PBEsol ΔSCF on r2SCAN geometries gives sulfur-site nitrogen (NS) in 2H-tungsten disulfide (2H polytype, at the measured lattice, charge -1, atom: S with 3 W at 2.41 to 2.42 Å and 1 N at 2.76 Å, 2.8 Å from the defect) (remark: such values missed their lab check, which had only other elements) a core-level S 2p binding-energy shift (relative to the perfect crystal) of -0.61 eV.
PBEsol ΔSCF on r2SCAN geometries gives oxygen-site nitrogen adjacent to oxygen-site sulfur (NO–SO) in alpha-quartz silica (charge -1, atom: S with 2 Si at 2.05 to 2.14 Å, part of the defect) (remark: such values missed their lab check, which had only other elements) a core-level S 2p binding-energy shift (relative to S on O's site at charge 0) of -1.32 eV.
PBEsol ΔSCF on r2SCAN geometries predicts that molybdenum-site tantalum (TaMo) in molybdenite (molybdenum disulfide) (space group P63/mmc, hexagonal) (2H polytype, at the measured lattice, charge -1, atom: S with 2 Mo at 2.41 Å and 1 Ta at 2.44 Å, 2.4 Å from the defect) (remark: such values missed their lab check, which had only other elements) has a core-level S 2p binding-energy shift (relative to the perfect crystal) of -0.60 eV.
HSE06 ΔSCF on r2SCAN geometries predicts that As on Si's site next to S on Si's site in diamond cubic Si (space group Fd-3m) (charge +1, atom: S with 3 Si at 2.27 to 2.28 Å, part of the defect) (remark: such values missed their lab check, which had only other elements; one k-point can split like atoms by about 0.3 eV; less sure, as charge may have moved towards the hole) has a core-level S 2p binding-energy shift (relative to S on Si's site at charge 0) of 0.25 eV.